Within r2SCAN+rVV10, initially bare Si0.5Ge0.5(100)-p(2×2) with buckled dimers after adsorption of 6.5 HF per nm² (periodic surface cell, 1.23 nm² in area) (remark: a rebuilt layer, which a real surface needn't reach; from a provisional projection; one random arrangement of the alloy) is found to have a mean ICOHP of the intact back bonds to Ge, Si after the modification (surface Ge bonded to 1 H of the added atoms) of -5.23 eV.